First-principles data

According to r2SCAN+rVV10, a freestanding (111)-oriented nonpolar Pbcn ZrO₂ thin film with a thickness of 3 cation layers (Miller indices referred to a 5.0 × 5.6 × 5.2 Å cell, clean surface) (remark: not checked against measurements; the Pbcn crystal isn't quite a minimum; the film left that phase as it relaxed, and what it became depends on the search) has an excess stress per surface in the direction of the 7.22 Å cell edge (positive values tensile) of 3.22 N/m, an excess stress per surface transverse to the 7.22 Å cell edge (positive values tensile) of 1.40 N/m and an unsigned excess shear stress τ per film face along the cell's 7.22 Å side of 2.96 N/m.